Simulation summary

## Ru(cyclo[CCH2CH2CHCHCH2CH2CH]) adsorbed on Ru(0001)
rev-vdW-DF2 results
nearest-neighbour distance from adsorbate Ru to surface Ru: 2.40 Å
shortest interfacial C–Ru bond, adsorbate C to surface Ru: 2.08 Å
shortest interfacial H–Ru bond, adsorbate H to surface Ru: 1.99 Å
longest Ru–C bond in the adsorbed species: 2.26 Å
maximum C-C bond length within the adsorbate: 1.56 Å
C–H bond length in the adsorbate: 1.17 Å